First-principles data

crystal	symmetry	system	functional	remark	result	observed
TaRh2B4	Immm	+1.5% axial strain in the [001] direction	HISS	-	volume 9 Å³ per atom	-
InAl2P3	Imm2	-	DFT-PBEsol	-	hole mass (harmonic mean over directions) 0.320 m_e; shear modulus (Hill average) 40.81 GPa; Young's modulus (Hill average) 104.6 GPa; Poisson's ratio (Hill average) 0.282; Vickers hardness (empirical estimate) 6.163 GPa	-
PrGaSe2	Pm	-	mBEEF	-	largest spin moment on one atom 2.072 μB	-
SnSi7	R3m	-1% biaxial strain in the (0001) plane	MS0	-	energy relative to the unstrained cell 3.094 meV/atom; mean in-plane stress, positive in tension -2.240 GPa	-
WCu2In	P4/mmm	-	DFT-PBEsol	-	formation energy 0.3 eV per atom	-
orthorhombic perovskite LaGaO3	-	biaxial ε∥ = +0.75%, (001) plane	DFT-r2SCAN	-	calculated smallest direct gap 4.476 eV	unstrained LaGaO3 (orthorhombic perovskite, Pnma): band gap 4.4 eV
Zr2Ir3Al2	R-3m	-	mBEEF	-	formation energy -0.9 eV per atom	-
RhPt5	Cmmm	biaxial ε∥ = -3%, (010) plane	DFT-HSE06	-	lowest optical phonon at the zone centre (negative if imaginary) 88.82 cm⁻¹	-
RuNiGe	P4/nmm	-	DFT-PBEsol	-	resistivity times mean free path, ρλ (in the basal plane) 9.132 10⁻¹⁶ Ω m²; resistivity times mean free path, ρλ (along c) 15.64 10⁻¹⁶ Ω m²	-
BiInO3	Pnma	-	HSE12	-	calculated band gap 4.1 eV	-
D022 TaNi3	I4/mmm	-2.4% biaxial strain in the (100) plane	PET-OMat-S (machine-learned potential)	without LO-TO splitting	highest zone-center phonon 255 cm⁻¹	-
Mg2Pb3S3Se2	R-3m	biaxial ε∥ = +1%, (10-10) plane	DFT-HSE06	-	calculated band gap 1.0 eV	-